First-principles data

Task: estimate the LDA (VWN) result for monoclinic HfTa<sub>2</sub>Ge<sub>4</sub>Si<sub>2</sub> [No. 3].
Answer: density of states within about 0.4 eV of the Fermi level 0.260 states/eV per atom

Task: estimate the PBE+D3(BJ) result for an atomically thin sheet of hexagonal ordered In<sub>0.5</sub>Ga<sub>0.5</sub>Se [No. 186] (thickness of 2 layers).
Answer: cleavage energy 0.30 J/m²

Q: What does rev-vdW-DF2 give for tetragonal Zr<sub>2</sub>Au [No. 139]?
A: The density of states within about 0.2 eV of the Fermi level is 0.533 states/eV per atom and the mean Fermi velocity is 4.279 10⁵ m/s.

Q: What does r2SCAN+D3(BJ) give for an atomically thin sheet of monoclinic As<sub>2</sub>Te<sub>3</sub> (arsenic telluride) [No. 12] (thickness of 3 layers) (remark: doubtful)?
A: The hole mass (harmonic mean over directions) is 0.675 m_e.